Computed values

| formula | symmetry | system | method | remark | result |
|---|---|---|---|---|---|
| Sc6Sb3AsSe2 | C2/m | neutral Se antisite on the Sc site (Se(Sc)) (site 1 of 2), 36 atoms per supercell | MGGAC | - | density of states within about 0.4 eV of the Fermi level 0.365 states/eV per atom |
| TaTiMo2Al12 | I4/mmm | neutral vacant Mo site (Va(Mo)), 32-atom supercell, elemental reference states | r²SCAN | - | formation energy 1.72 eV |
| ordered Mg0.25Cd0.75HfBi | Amm2 | - | PET-OMat-S (machine-learned potential) | - | bulk modulus 61 GPa |
| V2O3 | R-3 | (11-20) surface, 7.2 Å film | GGA-PBEsol | - | mean distance to the nearest neighbour 1.872 Å; distance between the film's outermost nuclei 6.625 Å; shortest distance between two atoms 1.695 Å |
| IrAl2 | P-62m | (10-10) surface, 18.4 Å film | r2SCAN+SOC | - | work function 4.74 eV |
| Ba2Nb5O9 | P4/mmm | Ta substituting for Nb (5-fold site), 1 in 10 | LDA | - | density of states within about 0.4 eV of the Fermi level 0.208 states/eV per atom |
| CoNi4(110) slab | I4/m | d_slab = 3.9 Å | GGA-PBEsol | - | surface energy 2.92 J/m2 |
| TiMo2VS8 | P3m1 | Ta substituting for Mo (Ta(Mo)) (site 1 of 2), 1 in every 6 substituted | HSE06+D3(BJ) | doubtful: it includes the strain energy of another functional's geometry | substitution energy -0.57 eV |
| CoCu6(10-11) slab | R-3m | d_slab = 10.8 Å | PET-OMat-S (machine-learned potential) | - | surface energy 1.69 J/m2 |
| Rh3Si(101) slab | I4/mcm | d_slab = 10.8 Å | MACE-MPA-0 (machine-learned potential) | - | surface energy 1.99 J/m2 |
| CdZn4Se4Te | Imm2 | (100) surface, 8.2 Å film | GGA-PBEsol | - | ionization energy 5.42 eV |
| RhZnSn(110) slab | F-43m | d_slab = 4.3 Å | HSE | - | calculated band gap 0.00 eV |
| CaZnPb(11-20) slab | P6_3mc | d_slab = 11.8 Å | r2SCAN+SOC | - | work function 3.63 eV |
| ordered MgIn0.8Al0.2(110) slab | P4/mmm | d_slab = 6.8 Å | HSE | - | density of states within about 0.2 eV of the Fermi level 0.402 states/eV per atom |
| TiCo2Al3 | P4/mmm | (110) surface, 9.9 Å film | LDA | doubtful: it includes the strain energy of another functional's geometry | surface energy 2.36 J/m2 |
| chalcopyrite copper indium diselenide | I-42d | Zn substituting for Cu (Zn(Cu)), 1 in every 10 substituted | vdW-DF3-opt1 | doubtful: it includes the strain energy of another functional's geometry | substitution energy -0.20 eV |
| ScZrTiAl(100) slab | P4/nmm | d_slab = 4.2 Å | r²SCAN | - | work function 3.26 eV |
| KLiS | P6_3/mmc | Cl substituting for S (Cl(S)), 1 in every 8 substituted | HSE | doubtful: the moment doesn't fit the electron count, so bands are partly filled on this k-mesh | calculated widest gap near the Fermi level 2.954 eV; calculated gap between filled and empty levels 0.000 eV; net spin moment of the cell 0.750 μB; largest spin moment on one atom 0.008 μB |
| Rh2Ni3(001) slab | Immm | d_slab = 19.2 Å | HSE | - | net magnetic moment 1.04 μB/atom |
| Mg3BeCd2Se6 | P1 | - | SevenNet-l3i5 (machine-learned potential) | - | bulk modulus 47 GPa |
| Sr2IrNiO6 | I4/m | - | HISS | - | calculated widest gap near the Fermi level 2.342 eV; calculated gap between filled and empty levels 2.342 eV; largest spin moment on one atom 1.804 μB |
| La2W3O12 | C2/c | Ru substituting for W (4-fold site), 1 in 6 | r2SCAN+rVV10 | - | net spin moment of the cell 2 μB; largest spin moment on one atom 0.899 μB |
| Sc3Zn4Sn2 | P-62m | - | rMS-RPBEl | - | formation energy -0.47 eV/atom |
| wolframite-type scandium niobate(010) slab | - | d_slab = 11.3 Å | r2SCAN+D3(BJ)-ATM | - | electron affinity 3.28 eV |